Calculated properties

SCAN run on ordered Ge0.5Sn0.5O2 (Cmmm, orthorhombic), lattice parameters set to HfSnO4 values (remark: doubtful: so small a gap may close between the k-points) finished: calculated band gap = 0.03 eV